decane (C10H22) (space group No. 2), at 1 GPa | non-SCC DFTB+LJ (tight binding) | calculated smallest direct gap 14.98 eV
Zn5Hg3S6Se2 (space group No. 156) | Stillinger-Weber (force field) | elastic constant C44 24.46 GPa | Poisson's ratio (Hill average) 0.349 | longitudinal speed of sound in a polycrystal 4.379 km/s | transverse speed of sound in a polycrystal 2.111 km/s | elastic Debye temperature 250.8 K
BiSbSe2Te (space group No. 166) | rev-vdW-DF2 | volume 29.9 Å³ per atom
hexagonal triuranium octaoxide | rVV10+U | net moment 0.24 μB per atom
VMgO3 (space group No. 63), +2.4% biaxial strain in the (100) plane | MACE-MPA-0 (machine-learned potential) | energy relative to the unstrained cell 11.79 meV/atom | mean in-plane stress, positive in tension 5.236 GPa
Cu2ZnGeS4 (space group Ama2) | AM05 | calculated band gap 0.00 eV [experiment: Cu2ZnGeS4 (phase not stated): band gap 2.0 eV (direct)]
Ti2CuSb3 (space group No. 115) | HSE06 hybrid DFT | density of states within about 0.2 eV of the Fermi level 0.373 states/eV per atom | shear modulus (Hill average) 56.31 GPa | Young's modulus (Hill average) 143.2 GPa | elastic constant C11 167.2 GPa | elastic constant C12 81.11 GPa | elastic constant C13 65.11 GPa
Na2UO4 (space group Pbam), +4.5% shear strain between [010] and [100] | r2SCAN+D4 | mean electronic relative permittivity 3.581 | long-wavelength refractive index (mean over directions) 1.892
C7H5As (space group No. 7) | DFT-LDA (remark: doubtful) | hole mass (harmonic mean over directions) 2.277 m_e
Ta2SnTe5Se (space group No. 8) | HSE06 hybrid DFT | density of states within about 0.2 eV of the Fermi level 0.293 states/eV per atom
CdRbCl2Br (space group No. 123) | EV93 | calculated band gap 2.03 eV
HgBaKSb (space group No. 215) | DFT-LDA | calculated band gap 0.74 eV
CaSr5O6 (space group No. 12), -3% biaxial strain in the (010) plane | HSE06 hybrid DFT | lattice constant a 6.069 Å | lattice constant b 11.06 Å | lattice constant c 6.066 Å | density 4.967 g/cm³ | mean distance to the nearest neighbour 2.461 Å | shortest distance from O to its first shell of neighbours 2.403 Å
PdV4 (space group No. 69), at 12 GPa | r2SCAN meta-GGA | lattice constant a 3.036 Å | lattice constant b 4.205 Å | lattice constant c 20.13 Å | density 8.015 g/cm³ | mean distance to the nearest neighbour 2.482 Å
Ag4Mo (space group No. 87), on the lattice of MoPd4 | vdW-DF2 | density of states within about 0.2 eV of the Fermi level 1.158 states/eV per atom
CrFe2ZnO6 (space group No. 146) | MACE-MPA-0 (machine-learned potential) | bulk modulus 138 GPa